When the Ta-V-Pt compound TaVPt2 (C2/m, no. 12) is calculated with r2SCAN+D3(BJ), the density of states within about 0.4 eV of the Fermi level is 0.784 states/eV per atom and the energy of mixing from VPt and TaPt in the Pmma structure is -6.889 meV/atom.
When a neutral Y-site vacancy (V(Y)) in Y-Cu-Ga compound Y2Cu2Ga (C2/m, no. 12) (35-atom supercell) is calculated with r2SCAN, the density of states within about 0.4 eV of the Fermi level is 0.652 states/eV per atom.
We ran rSCAN on Ti3MoSi4 (Pm) and found that its density of states within about 0.4 eV of the Fermi level is 0.554 states/eV per atom.
We ran LDA on Sc3CAs (Cmcm, no. 63) and found that its density of states within about 0.4 eV of the Fermi level is 0.772 states/eV per atom.
When a neutral Sc-site vacancy (V(Sc)) (8-fold site) in scandium bismuth selenide Sc4BiSe2 (P21/m, no. 11) (28-atom supercell) is calculated with r2SCAN, the density of states within about 0.4 eV of the Fermi level is 0.672 states/eV per atom.
We ran r2SCAN on Mo4W4Si12GeC19 (R3m, no. 160) and found that its density of states within about 0.4 eV of the Fermi level is 0.360 states/eV per atom.
We ran BEEF-vdW on Bi incorporated on the Se sublattice (Bi(Se)) (next to 3 Ta) in MoTaS3Se (P3m1, no. 156) (1-in-6 replacement) and found that its density of states within about 0.4 eV of the Fermi level is 0.348 states/eV per atom.
We ran PBEsol on Cd incorporated on the Sb sublattice (Cd(Sb)) (5-fold site) in strontium iridium tin antimonide Sr2Ir4SnSb3 (C222, no. 21) (1-in-9 replacement) and found that its density of states within about 0.4 eV of the Fermi level is 0.522 states/eV per atom.